## near-interface O vacancy with incorporated NH in model 2 of the a-SiO2/a-InGaZnO4 stack, 1.7 Å into the a-SiO2 from interface 1
r2SCAN results
remark: one site in one model; one charge is only metastable; the same calculation in HSE06 missed its lab check
(+2/0) charge transition level above the a-InGaZnO4 VBM: -0.18 eV
(+1/0) charge transition level above the a-InGaZnO4 VBM: -0.58 eV